Calculated properties

| Compound | Symmetry | System | Functional | Remark | Result | experiment |
|---|---|---|---|---|---|---|
| CsKAs3 | Fmmm | same cell size and shape as CsKSb3 | MS-PBEl | - | computed VBM–CBM gap 0.77 eV | - |
| WCd6 | Fm-3m | - | DFT-r2SCAN | - | cell volume per atom 21.3 Å3/atom | - |
| molybdenum oxydibromide | C2/m | biaxially strained by +1.2% in the (100) plane | SG4 | - | density of states N(E) averaged over approximately E_F ± 0.2 eV 0.406 states/eV per atom | - |
| CClN | Pmmn | - | HISS | - | computed E_g^dir 8.020 eV | - |
| FeCu2Ga | P4/mmm | - | DFT-r2SCAN | - | net spin moment 0.60 μ_B/atom | - |
| wurtzite magnesium telluride | - | - | TASK | - | hole effective mass (harmonic mean over directions) 0.613 m0 | - |
| iron monostannide | P6/mmm | - | TM | - | density of states N(E) averaged over approximately E_F ± 0.2 eV 0.674 states/eV per atom; DOS spin polarization near E_F -12.76 %; maximum local spin moment 1.993 μ_B | ordered moment 1.55 μB (for Fe, 4.2 K) |
| AuIn2BiSe2 | I-4m2 | - | PET-MAD-S 1.6 (machine-learned potential) | without LO-TO splitting | ω_max(Γ) 197 cm^-1 | - |